Simulation summary

r²SCAN+U+rVV10 gives Na2Cu5Si4O14 (P-1) an average volume per atom of 11.4 Å³ per atom.

DFT (r2SCAN) gives PbNbTi2 (P4/mmm) a theoretical density of 8.75 g cm⁻³, a cohesive energy of 4.80 eV/atom and a N(EF) of 0.646 per eV per atom.

Measurements on CaO (Fm-3m) find a band gap of 7.0 eV (NaCl type, approximate value). an optimally tuned hybrid gives rock salt CaO a theoretical Eg of 6.37 eV.

PBEsol+DMFT at 600 K with a fixed double counting, paramagnetic gives CoFe7 (Im-3m) (double counting: fixed, bands: pbesol, kelvin: 600) a gap in the paramagnetic DMFT spectral function of 0.0 eV, a largest persistent on-site moment along one axis in the paramagnetic DMFT solution of 2.04 μ_B and a highest DMFT-calculated instantaneous local moment along the quantization axis of 2.48 μ_B.

Measurements on C (Fd-3m) find a smallest direct gap of 7.02 eV (diamond, single crystal, 295 K, type IIb, optical). hybrid DFT (HSE06) predicts that cubic diamond (C) has a theoretical direct gap Eg^dir of 7.01 eV.

DD-r²SCANH with spin-orbit coupling gives AcOF (F-43m) a theoretical Eg of 6.93 eV.

r²SCAN+rVV10 gives Ge2Te3 (C2/m) a theoretical density of 4.97 g cm⁻³, a formation energy ΔEcp relative to the most competing phases of 54 meV atom⁻¹ and a cohesive energy of 3.13 eV/atom.

DFT (r2SCAN) predicts that FeCrAs (P-62m) has a theoretical density of 6.97 g cm⁻³, a formation energy ΔEcp relative to the most competing phases of 127 meV atom⁻¹, a cohesive energy of 3.82 eV/atom and a N(EF) of 0.70 per eV per atom.

DFT (r2SCAN) predicts that Na2ZnO2 (P21/c) has an average volume per atom of 12.9 Å³ per atom.

optB86b-vdW gives BiGeTe3 (R-3) an average volume per atom of 33.5 Å³ per atom.

hybrid DFT (HSE06) gives cubic Ca3PCl3 a theoretical direct gap Eg^dir of 2.78 eV.

r²SCAN+U predicts that CdCrO5As (C2/c) has a net magnetic moment μ of 0.00 μ_B/atom.

In the lab, Mn3.5Ga0.5N (alloy, perovskite, Pm-3m) shows a saturation moment per atom of 0.143 μB (0 K). DFT (r2SCAN) predicts that GaMn7N2 (P4/mmm) (remark: the magnetic order is undecided) has a largest atomic magnetic moment of 4.20 μ_B, a magnetisation μ0M of 0.92 T, a spin polarization ratio at the Fermi energy (absolute value) of 45 % and a magnetic energy difference ΔE = E_other − EFM (lowest-energy other order) of -96 meV per magnetic atom.

DFT (r2SCAN) gives Ga2Ti6N (P-3m1) a shear modulus of 71 GPa and an E-modulus of 182 GPa.

DFT (r2SCAN) predicts that CuSi2P3 (Cc) has an average volume per atom of 17.8 Å³ per atom.

DFT (r2SCAN) predicts that Co8Mn3Si5 (Pm-3m) has a largest atomic magnetic moment of 3.19 μ_B, a magnetisation μ0M of 1.15 T, a spin polarization ratio at the Fermi energy (absolute value) of 100 % and a magnetic energy difference ΔE = E_other − EFM (lowest-energy other order) of 90 meV per magnetic atom.